Simulation summary

According to AM05, AgMnSnSe4 (Imma, #74) has a near-Fermi-level density of states (DOS, window half-width ≈ 0.4 eV) of 0.381 states/eV per atom, a spin polarization near E_F of -14.33 % and a largest local spin magnetic moment μ_spin of 2.916 μB.

According to DFT-r2SCAN, ordered NiS0.5Se0.5 (P-4m2, #115) has a near-Fermi-level density of states (DOS, window half-width ≈ 0.4 eV) of 0.648 states/eV per atom.

At the DFT-PBEsol level, Ba2SrCu3In9 (Fmm2, #42) (on the lattice of Ba2SrAu3In9) shows a near-Fermi-level density of states (DOS, window half-width ≈ 0.4 eV) of 0.456 states/eV per atom.

At the MS-B86bl level, Ba5Sr3Ca2Zn2 (Imm2) shows a near-Fermi-level density of states (DOS, window half-width ≈ 0.4 eV) of 1.216 states/eV per atom.

According to r2SCAN-L, Ta2NbWSe8 (Pmm2, #25) has a near-Fermi-level density of states (DOS, window half-width ≈ 0.4 eV) of 0.561 states/eV per atom.

According to rev-vdW-DF2, HfVPt2Se8 (P2/m) (no spin) has a near-Fermi-level density of states (DOS, window half-width ≈ 0.4 eV) of 0.494 states/eV per atom.

At the optPBE-vdW level, Co2Cu2In2BiSb (P1, #1) shows a near-Fermi-level density of states (DOS, window half-width ≈ 0.4 eV) of 0.611 states/eV per atom.

According to DFT-PBEsol, CePd2Al3In5 (Cm, #8) (remark: doubtful) has a near-Fermi-level density of states (DOS, window half-width ≈ 0.4 eV) of 0.893 states/eV per atom.

According to DFT-r2SCAN, Cu2In (Pnma, #62) has a near-Fermi-level density of states (DOS, window half-width ≈ 0.4 eV) of 0.246 states/eV per atom.

According to DFT-HSE06, LaCeCu2Ge2 (P-6m2, #187) has a near-Fermi-level density of states (DOS, window half-width ≈ 0.4 eV) of 0.239 states/eV per atom, a spin polarization near E_F of 14.14 % and a largest local spin magnetic moment μ_spin of 1.002 μB.

According to DFT-PBEsol, ScCu7O12 (Im-3, #204) (+3% biaxial strain in the (110) plane, other dimensions held) has a near-Fermi-level density of states (DOS, window half-width ≈ 0.4 eV) of 0.500 states/eV per atom, an E_strained − E_unstrained of 20.18 meV atom⁻¹ and a mean in-plane stress (negative in compression) of 11.76 GPa.

According to rev-vdW-DF2, Al3B5N5P3 (P3m1, #156) has a near-Fermi-level density of states (DOS, window half-width ≈ 0.4 eV) of 0.292 states/eV per atom.

According to DFT-HSE06, Ti4Mn2Ir4NiPtAl4 (I-42m, #121) (on the lattice of Hf4Mn2Ir4NiPtAl4) has a near-Fermi-level density of states (DOS, window half-width ≈ 0.4 eV) of 0.227 states/eV per atom.

At the DFT-r2SCAN level, ordered Zr0.5Ti0.5Ir2Cu (P4/mmm, #123) (-1% biaxial strain in the (100) plane) shows a near-Fermi-level density of states (DOS, window half-width ≈ 0.4 eV) of 0.716 states/eV per atom, an E_strained − E_unstrained of 3.299 meV atom⁻¹ and a mean in-plane stress (negative in compression) of -3.533 GPa.

At the rVV10 level, Ni2Pd4Cu3Sn3 (P3m1) shows a near-Fermi-level density of states (DOS, window half-width ≈ 0.4 eV) of 0.490 states/eV per atom.

At the vdW-DF2 level, V3Ti2Se7Te3 (P3m1, #156) (on the lattice of Hf3Ti2Se7Te3) shows a near-Fermi-level density of states (DOS, window half-width ≈ 0.4 eV) of 0.760 states/eV per atom, a spin polarization near E_F of 57.63 % and a largest local spin magnetic moment μ_spin of 1.405 μB.

At the DFT-HSE06 level, MnAl6 (Cmcm, #63) (-2.4% uniaxial strain along [010], other dimensions held) shows a near-Fermi-level density of states (DOS, window half-width ≈ 0.4 eV) of 0.204 states/eV per atom, an E_strained − E_unstrained of 6.415 meV atom⁻¹ and a uniaxial stress (tension positive) of -5.856 GPa.

According to HISS, V6Cr5Zn (Immm) has a near-Fermi-level density of states (DOS, window half-width ≈ 0.4 eV) of 0.624 states/eV per atom.

At the AM05 level, Ga2SbAs (P-6m2) (on the lattice of Al2SbAs) shows a near-Fermi-level density of states (DOS, window half-width ≈ 0.4 eV) of 0.406 states/eV per atom.

According to r2SCAN-L, FePt4Pd (P4/mmm, #123) (spins parallel) has a near-Fermi-level density of states (DOS, window half-width ≈ 0.4 eV) of 1.152 states/eV per atom, a spin polarization near E_F of -4.44 % and a largest local spin magnetic moment μ_spin of 3.046 μB.

At the DFT-r2SCAN level, Ba2CoOsO6 (P4/mmm, #123) (P4/mmm order with 67% unlike pairs) shows a near-Fermi-level density of states (DOS, window half-width ≈ 0.4 eV) of 0.358 states/eV per atom, a spin polarization near E_F of 30.81 % and a largest local spin magnetic moment μ_spin of 2.870 μB.

According to WC, ordered Sc4CNSe1.5S0.5 (C2/m, #12) (-1.5% biaxial strain in the (001) plane) has a near-Fermi-level density of states (DOS, window half-width ≈ 0.4 eV) of 0.272 states/eV per atom.

At the r2SCAN+D3(BJ) level, Mo10B4AsP (I422) (+2% uniaxial strain along [100]) shows a near-Fermi-level density of states (DOS, window half-width ≈ 0.4 eV) of 0.638 states/eV per atom, an E_strained − E_unstrained of 5.067 meV atom⁻¹ and a uniaxial stress (tension positive) of 6.252 GPa.

According to DFT-PBEsol, ScNi3Ga2 (P63/mmc, #194) (-3% uniaxial strain along [0001]) has a near-Fermi-level density of states (DOS, window half-width ≈ 0.4 eV) of 0.502 states/eV per atom, an E_strained − E_unstrained of 6.278 meV atom⁻¹ and a uniaxial stress (tension positive) of -5.324 GPa.